DFT results

TM predicts that Pt substituting for Au (site 1 of 3) in ScAu3O6 (P-1) (1 in 9) (remark: doubtful: it includes the strain energy of another functional's geometry) has a ΔE_sub of -0.37 eV.

vdW-DF-cx gives an I dopant on a Se site (ISe) (site 4 of 6) in CaAsSe3 (P1) (1 in 18) (remark: doubtful: it includes the strain energy of another functional's geometry) a ΔE_sub of -0.03 eV.

r2SCAN+rVV10 predicts that a Ti dopant on a Mn site (TiMn) in C38-type AlMnGe (1 in 8) has a ΔE_sub of -0.46 eV.

HSE06 predicts that Ge substituting for Al in Ca5Ag2Al (Fmmm) (1 in 4) has a ΔE_sub of -0.87 eV.

PBEsol predicts that Sn substituting for Sb (10-fold site) in Ni5Sb2 (P-1) (1 in 8) has a ΔE_sub of -0.08 eV.

MS-PBEl gives a Sn dopant on a Pt site (SnPt) in PtTe (R-3m) (1 in 14) (remark: doubtful: it includes the strain energy of another functional's geometry) a ΔE_sub of 0.90 eV.

SevenNet-l3i5 (machine-learned potential) gives a Cl dopant on a F site (ClF) in Cs3SO4F (P-43m) (1 in 4) a ΔE_sub of 2.01 eV.

PBEsol predicts that a Ga dopant on a Si site (GaSi) in Mo4C3Si (Pmm2) (1 in 4) has a ΔE_sub of 1.57 eV.